Calculated properties

Ru<sub>7</sub>Si<sub>2</sub>O<sub>12</sub> [#15] by HISS (remark: doubtful) => calculated band gap 0.41 eV
Be<sub>2</sub>Cd<sub>3</sub>SSe<sub>4</sub> [#119], under biaxial strain of -1.5% in the (001) plane by OFR2 => calculated band gap 1.12 eV
InGa3AsBi3 [Amm2], on the lattice of InGa3AsSb3 by MN15 (remark: doubtful: the k-mesh, or the interpolation on it, may be too coarse) => calculated band gap 0.95 eV
Li<sub>2</sub>MnZrSe<sub>4</sub> [#10], spin-paired calculation by DFT (r2SCAN) => calculated band gap 0.00 eV
Na<sub>4</sub>WO<sub>5</sub> [#79] by AM05 => calculated band gap 3.71 eV
Pd<sub>2</sub>GeS<sub>6</sub> [#12] by HSE06+D3(BJ) => calculated band gap 1.05 eV
BaSrHgGe [#129] by AM05 => calculated band gap 0.00 eV
Pt<sub>4</sub>CoCu<sub>3</sub>O<sub>8</sub> [#166] by DFT (PBEsol) => calculated band gap 0.00 eV
Ag<sub>2</sub>ZnSiTe<sub>4</sub> [#121] by hybrid DFT (HSE06) => calculated band gap 0.92 eV
MgSiO<sub>3</sub> post-perovskite, at 3 GPa by LC-ωPBE => calculated band gap 13.37 eV; vs measured: MgSiO3 (enstatite, Pbca) at ambient pressure: band gap 8.8 eV (300 K, normal-incidence specular reflectance)
Cd<sub>2</sub>Pb<sub>2</sub>SSe<sub>2</sub>Te [#38] by hybrid DFT (HSE06) => calculated band gap 1.43 eV
C<sub>32</sub>H<sub>22</sub>Br<sub>2</sub>O<sub>2</sub> [#2] by HSE06+D3(BJ) => calculated band gap 3.74 eV
AlAsS<sub>4</sub> [#82] by HISS+SOC => calculated band gap 3.48 eV
Ga<sub>3</sub>B<sub>2</sub>P<sub>2</sub>Sb<sub>3</sub> [#119] by hybrid DFT (HSE06) (remark: doubtful) => calculated band gap 0.32 eV
Ta3Sb2 [R-3m], on the lattice of V3Sb2 by DFT (r2SCAN) => calculated band gap 0.00 eV
C<sub>6</sub>H<sub>14</sub>P<sub>4</sub>O<sub>4</sub>Te<sub>2</sub> [#2], under biaxial strain of -1.2% in the (001) plane by DD-r2SCANH => calculated band gap 1.54 eV
C<sub>22</sub>H<sub>12</sub>N<sub>2</sub>O<sub>2</sub>S [#2] by DSH => calculated band gap 2.32 eV
YCoIn5 [P4/mmm] by BLYP => calculated band gap 0.00 eV
SrCaZr<sub>2</sub>O<sub>6</sub> [#123] by hybrid DFT (HSE06) => calculated band gap 4.89 eV
Ir3GaGe2 [P6/mmm] by hybrid DFT (HSE06) => calculated band gap 0.00 eV
Zr3Br2Cl4 [P3m1] by HSEsol => calculated band gap 1.03 eV
LaPtAu<sub>2</sub> [#15], uniaxial strain ∥ [100]: +0.8% by DFT (r2SCAN) => calculated band gap 0.00 eV
AgC<sub>4</sub>N<sub>3</sub> [#46], at 2 GPa by r2SCAN+D3(BJ) => calculated band gap 3.57 eV
Ag<sub>2</sub>CdPbO<sub>4</sub> [#10] by r2SCAN+rVV10 => calculated band gap 0.00 eV